Calculated properties

Crystal & Space group & System & Method & Remark & me* [m_e] & expt. \\
\hline
Sc₂InAlN₄ & No. 10 & - & PBE & - & 0.52 & - \\
In3GaP4 & P-43m & -1% biaxial strain in the (001) plane & PBEsol & - & 0.07 & - \\
PZT 60/40 & No. 160 & biaxially strained by -2.4% in the (0001) plane & LDA & - & 1.59 & - \\
MgCd₂Se₂Te & No. 156 & - & GLLB-SC & - & 0.13 & - \\
anhydrous lithium hydroxide & No. 129 & biaxially strained by +1% in the (001) plane & r2SCAN+D4 & - & 0.67 & - \\
Pb2HfZrO6 & P4/mmm & - & PBEsol & doubtful & 0.26 & - \\
MgCdSn₂O₆ & No. 146 & biaxially strained by -0.75% in the (101̄0) plane & PBEsol & - & 0.23 & - \\
ZnSnO₂ & No. 129 & - & mBJ & - & 0.37 & - \\
indium gallium zinc oxide & No. 160 & - & PBE & - & 0.18 & InGaZnO4 (amorphous): electron mass = 0.34 m_e \\
Ba₂TiSnO₆ & No. 25 & biaxially strained by +1% in the (010) plane & PBE & - & 0.37 & - \\
beta-disodium disulfide & - & - & optB88-vdW & - & 0.45 & - \\
Cs₄BaBr₆ & No. 167 & +3.6% [112̄0] uniaxial strain, lateral dimensions fixed & PBE & - & 0.39 & - \\